Calculated properties

Q: What does PBE0-D3(BJ) on r²SCAN+rVV10 geometries give for the reaction Si-Si + H2 → Si-H + H-Si of one molecule with one Si-Si bond in amorphous SiOₓ with x = 1.5 (modelled as Si44O66) (at one 2.36 Å bond picked for a low transition state, with the attacked Si bonded to 2 O and 2 Si, and the leaving Si to 2 O and 2 Si at angles of 97°, 115° and 117° to the bond) (remark: not checked against measurements; the glass is a bond-switching model)?
A: The energy of the pre-reaction complex relative to the gas-phase molecule and the bare glass is 0.27 eV.

Task: estimate the rev-vdW-DF2 on r²SCAN+rVV10 geometries result for the reaction Ta-O + CH3OH → Ta-OCH3 + H-O of one molecule with one Ta-O bond in amorphous phase of Ta₂O₅ (at one 2.11 Å bond picked as typical, with the attacked Ta bonded to 6 O, and the leaving O to 3 Ta at angles of 104° and 127° to the bond) (remark: not checked against measurements; a learned potential made the glass; other bonds change too; the search is unsure in glasses with a metal; includes a lasting rearrangement of the glass).
Answer: energy of the pre-reaction complex relative to the gas-phase molecule and the bare glass 1.53 eV